Task: estimate the r2SCAN meta-GGA result for a neutral vacant terbium site (Va_Tb) in TbCeSe3 [Fddd] (Tb-rich conditions).
Answer: formation energy 4.85 eV

Q: What does r²SCAN+U give for a neutral vacant oxygen site (Va_O) in MnNiSi2O6 [P21/c] (O-rich conditions)?
A: The formation energy is 5.78 eV.

Task: estimate the r2SCAN meta-GGA result for a neutral vacant oxygen site (Va_O) in RhCu6La7O21 [R-3] (O-rich conditions).
Answer: formation energy 1.38 eV

Q: What does HSE06 hybrid DFT give for a neutral vacant oxygen site (Va_O) in Nb2Mg2O7 [C2/m] (O-rich conditions)?
A: The formation energy is 5.26 eV.